| Formula | Space group | System | Method | Remark | Result |
|---|---|---|---|---|---|
| elementary step Ir(cod)(ads) → Ir(cyclo[CH₂CH₂CHCHCH₂CHCHCH])(ads) + H(ads) on Ir(100) | - | cod: 1,5-cyclooctadiene | RPBE//rev-vdW-DF2 | - | reaction barrier measured from the adsorbed reactant 1.19 eV |
| As substituting for Al near the interface of Al₂O₃ with the cation-terminated In₀.₅Ga₀.₅As(001) surface | - | 3.2 Å into the amorphous Al2O3 from interface 1, the upper cation-terminated (001) face of In0.5Ga0.5As against Al2O3, at a site bonded to 4 O | HSE | one site in one model | net spin moment, q = 0 0.00 μB; distance from the As atom to its nearest bonded neighbor, O, in the 0 charge state 1.827 Å; intrinsic atomic orbital (IAO) partial charge of As in charge state 0 1.37 e |
| amorphous HfO₂ surface at a coverage of 6.7 OH per nm² | - | Cl atom (bonded to Hf of the surface) of reacted GeCl4 (split into Cl3Ge (on O) and Cl (on Hf)), at a coverage of 0.84/nm² | PBEsol ΔSCF on r²SCAN+rVV10 geometries | not checked against measurements; one small patch, and a learned potential made the glass; other products may be lower | Cl 2p3/2 core-electron binding energy shift (ΔCEBE) relative to Cl bound to Ge in an isolated GeCl₄ molecule -3.71 eV |
| Al₂O₃ on SiO₂ (both amorphous) | - | O atom (bonded to 2 Si at 1.61 to 1.62 Å with an angle of 122°; 3.4 Å from the defect's centre; 1.7 Å into the amorphous SiO2 from the interface) at interstitial H (charge -1; 3.8 Å into the amorphous SiO2 from the interface) in a stack | PBEsol ΔSCF on HSE06 geometries | atoms' shifts narrowly missed their lab check; one small model of the interface; atoms move off their sites | screening part of the defect-induced O 1s core-level shift (same atom, with vs. without the defect) -0.01 eV |
| substrate-free 1L 2H-WS₂ with one Zn adatom | - | - | r²SCAN+rVV10+SOC | such values missed their lab check | trap level Et − Ev (+/0) -0.14 eV; trap depth Ec − Et (+/0) 1.86 eV; ε(+1/0) vs. vacuum -5.87 eV |
| outward diffusion of H at the Al/Ru-terminated RuAl(110) surface | - | 1.3 H atoms/nm², from its most stable site up to 2.15 Å deep to that on the surface | RPBE on rescaled rev-vdW-DF2 geometries | not checked against measurements | overall activation barrier Ea (not ZPE-corrected) 0.00 eV |
| beta-Ga₂O₃ | - | sulfur–beryllium complex (SO–BeGa), +3 charge state, on the oxygen site coordinated by 4 Ga at 1.87 to 2.07 Å and the gallium site coordinated by 6 O at 1.94 to 2.07 Å | r²SCAN | such values missed their lab check, which had only other elements | initial-state Ga 2p core-level binding-energy shift relative to the perfect crystal, averaged over 2 atoms 2.7 Å from the defect center 1.42 eV; initial-state shift in Ga 2p core-electron binding energy (ΔCEBE) from its perfect-crystal value, for a single atom 2.9 Å from the defect center 1.37 eV; initial-state Ga 2p core-level binding-energy shift relative to the perfect crystal, averaged over 2 atoms 3.2 Å from the defect center 1.40 eV; initial-state Ga 2p core-level binding-energy shift relative to the perfect crystal, averaged over 2 atoms 3.8 Å from the defect center 0.93 eV |
| cyclo[CCH(O)CH2CH2CHCHCH2CH2] adsorbed on Rh(100) | - | - | rev-vdW-DF2 | - | nearest-neighbour O_ads–Rh_surf distance 2.07 Å; nearest-neighbour C_ads–Rh_surf distance 2.01 Å; nearest-neighbour H_ads–Rh_surf distance 1.91 Å; intramolecular O–C bond length of the adsorbed species 1.43 Å; longest carbon-carbon bond length in the adsorbate 1.54 Å; intramolecular C–H bond length of the adsorbed species 1.15 Å |
| bixbyite In₂O₃ | No. 206 | zinc–tin complex (ZnIn–SnIn), charge +1, spin 1/2, on the In site with 6 O at a mean 2.19 Å and the In site with 6 O at a mean 2.19 Å, about C1 symmetry, nucleus: In with 6 O at 2.12 to 2.29 Å, 4.79 Å from the atom with the most spin | r²SCAN on HSE06 geometries | a lower, rearranged state exists | e²Qq/h of ¹¹⁵In -104 MHz; atomic spin population (Voronoi partitioning) 0.000 electrons |
| hydrogenated amorphous silicon carbonitride (SiCN:H) with 21% H (modelled as Si46N32C26H28) | - | reaction Si-C + HCl → Si-Cl + H-C of one molecule with one Si-C bond, lowest found in a search over such bonds | r²SCAN on r²SCAN+rVV10 geometries | barely checked against measurements; the glass is a bond-switching model; this glass's gap and easiest reactions may be those of defects; probably about 0.2 eV too low, to judge by coupled cluster on molecules; the molecule may have easier ways to react | transition-state energy relative to the gas-phase molecule and pristine glass 0.75 eV |
| hexagonal Ru | No. 194 | randomly distributed substitutional Ti on Ru sites, defect-to-lattice-site ratio 6.2:100, frozen ions, orientationally averaged | LDA + Kubo-Greenwood on PBEsol geometries | - | residual resistivity ρ0 23.6 μΩ cm; residual resistivity per unit defect concentration 3.8 μΩ cm per % of sites |
| wurtzite AlN | P63mc | Ti on Al's site next to interstitial H, charge -1, spin 1/2, about Cs symmetry, nucleus: Al with 4 N at 1.85 to 1.91 Å, 3.25 Å from the atom with the most spin, mean of 2 alike | HSE | the isotropic part lacks core polarization | a_iso(²⁷Al) 2.98 MHz; ²⁷Al dipolar hyperfine coupling b (A∥ = a_iso + 2b) 0.56 MHz |
| amorphous In-Ga-Zn oxide (In:Ga:Zn = 10:1:1) | - | O atom (bonded to 4 In; 3.38 Å from the defect) at an O vacancy (charge 0; the missing O was bonded to 3 In and 1 Zn; nearest metals In at 2.1 Å, In at 2.1 Å, Zn at 2.6 Å, In at 2.9 Å and Zn at 3.7 Å) | HSE06 on r²SCAN geometries | such values missed their lab check; a learned potential made the glass; the sign means little, as η is near 1 | ¹⁷O quadrupolar coupling constant C_Q -2.67 MHz |
| gaseous WS | - | name: tungsten monosulfide | G0W0@ωB97X-D3(BJ)//ωB97X-D3(BJ) | not checked against measurements; a ground state's spin is unsure | negative of the energy of occupied level 7 relative to vacuum, counted from the highest, degenerate levels grouped 20.9 eV |
| fluorinated wurtzite ZnO(10-10), with 11.9 F per nm² | - | Cl atom (bonded to 2 Zn of the surface) of reacted BCl3 (split into BCl2 (on O) and Cl (on Zn)), coverage 0.75 per nm² | HSE06 ΔSCF on r²SCAN+rVV10 geometries | not checked against measurements; the surface is metastable, as it has a lower form; other products may be lower | Cl 2p3/2 core-electron binding energy shift (ΔCEBE) relative to Cl bound to B in an isolated BCl₃ molecule -1.04 eV |
| inverse spinel Zn₂SnO₄ | No. 91 | sodium at the zinc position (NaZn), site 4a, first coordination shell 6 × O, average site–O distance 2.12 Å | DD-RSH-CAM | the carriers may be the host's own; a charge may not be stable; a further charge may be stable; this method missed its lab check | most positive stable charge 1 e |